Simulation summary

Task: estimate the HSE06+D3(BJ) result for CuAgS2C2O6F6 [R3] (remark: doubtful: the cell and its end members may not have kept one structure).
Answer: energy of mixing from AgSCO3F3 and CuSCO3F3 in the R-3 structure 2.268 meV/atom